DFT results

| formula | space group | system | functional | remark | result |
|---|---|---|---|---|---|
| Ba2Mg5Ag5 | Pmmm | - | BEEF-vdW | - | formation energy -0.22 eV atom⁻¹ |
| La1 Pd3 Sn1 | Imma | - | DFT-HSE06 | - | density of states within about 0.4 eV of the Fermi energy 0.359 states/eV per atom |
| Mg1 Pd1 Pt1 Zr1 | F4̄3m | - | EAM (force field) | - | modulus of rigidity (Hill average) 37.11 GPa; E_VRH 103.6 GPa; elastic stiffness c11 180.4 GPa; elastic stiffness c12 156.9 GPa; elastic stiffness c44 76.13 GPa; Poisson's ratio (Voigt–Reuss–Hill average) 0.395 |
| Cu2 Ga1 Ni1 Sc4 | R3̄m | neutral Ga vacancy, 32-atom cell, chemical potentials of the pure elements | r2SCAN+rVV10 | - | formation energy E_f 2.12 eV |
| Ge1 Mn1 O5 Y1 | P1̄ | neutral Mn-on-Ge antisite defect, 32-atom cell, chemical potentials of the pure elements | DFT-HSE06 | doubtful: it includes the strain energy of another functional's geometry | formation energy E_f 1.63 eV |
| As3 Fe2 Ge7 P5 Si1 | P1 | - | DFT-r2SCAN | - | density 5.303 g/cm³; average distance from each atom to its closest neighbor 2.332 Å; unit-cell parameter a 6.270 Å; length of lattice vector b 6.483 Å; length of lattice vector c 8.842 Å; mean Si–neighbor distance (4 nearest neighbors) 2.365 Å |
| Ti5TaAl2C4 | P-3m1 | neutral Ti vacancy (site 3 of 3), 48-atom cell | DFT-r2SCAN | - | mean outward displacement of first-shell atoms from the defect site 0.093 Å; maximum host-atom displacement 0.094 Å |
| In2Ga6AsSb7 | P1 | Mg substituting for In (site 2 of 2), 1 in 6 | DFT (LDA) | - | calculated energy gap between occupied and unoccupied states 0.000 eV |
| Fe1 Pd3(100) surface | I4/mmm | t_film = 7.7 Å | MEAM (force field) | - | specific surface energy 1.97 J/m^2 |
| WMo3Se3Te5 | P1 | neutral Se vacancy (site 3 of 3), 24-atom cell, from the pure elements | rVV10 | doubtful: it relaxed to a cell whose proportions differ from the given one's by over 8% | formation energy E_f 3.08 eV |
| Al7 Cr2 Ga5 Ti2 | I4̄2m | - | MACE-MPA-0 (machine-learned potential) | - | polycrystalline shear wave velocity 3.670 km/s; θD from the mean sound velocity 492.2 K |
| ScRhCuAl | F-43m | (110) surface, 6.5 Å film | SG4 | doubtful: it includes the strain energy of another functional's geometry | specific surface energy 1.60 J/m^2 |
| Au4 Ta1(110) surface | I4/mmm | t_film = 6.2 Å | DFT-HSE06 | - | calculated bandgap 0.00 eV |
| Ru3GaAl2 | Cmmm | (010) surface, 6.3 Å film | DFT-HSE06 | - | calculated bandgap 0.00 eV |
| Al1 Ga5 P1 Sb5 | P1 | neutral P-on-Ga antisite defect (site 4 of 5), supercell of 24 atoms | DFT-r2SCAN | - | mean outward displacement of first-shell atoms from the defect site -0.003 Å; maximum host-atom displacement 0.081 Å |
| Ag1 Co1 Cu1 | C2/m | neutral Co vacancy, supercell of 36 atoms | DFT-HSE06 | - | density of states within about 0.4 eV of the Fermi energy 0.245 states/eV per atom; spin polarisation near the Fermi level -20.47 %; cell spin magnetic moment 22.58 Bohr magnetons; maximum local spin moment 2.210 Bohr magnetons |
| Hf₂N (dihafnium nitride) | Pnnm | (010) facet, t_film = 13.6 Å | DFT-PBEsol | - | work function 3.60 eV |
| Fr2 I5 Na3 | C2/m | Mg-for-Na substitution (6-fold site), on 1 of 9 sublattice sites | r2SCAN+D3(BJ) | - | cell spin magnetic moment 1 Bohr magnetons; maximum local spin moment 0.564 Bohr magnetons |
| CaZnGa3 | I4mm | (100) surface, 6.2 Å film | HSEsol | - | work function 4.05 eV |
| VMoRu | P4/nmm | (100) surface, 7.5 Å film | DFT-PBEsol | - | specific surface energy 3.17 J/m^2 |
| In1 N3 Sc2 | P4/mmm | neutral In vacancy, supercell of 48 atoms | EV93 | doubtful | cell spin magnetic moment 0.110 Bohr magnetons; maximum local spin moment 0.024 Bohr magnetons |
| Ag1 Au2(001) surface | I4/mmm | t_film = 18.4 Å | DFT (LDA) | doubtful: it includes the strain energy of another functional's geometry | specific surface energy 1.28 J/m^2 |
| Hf2Ti2SSe7 | P3m1 | - | r2SCAN+D3(BJ) | - | density of states within about 0.4 eV of the Fermi energy 0.188 states/eV per atom |
| Bi1 Si1 Te3 | - | Pb-for-Bi substitution in a sheet, on 1 of 6 sublattice sites | DFT (LDA) | doubtful: it includes the strain energy of another functional's geometry | energy of substitution 0.22 eV |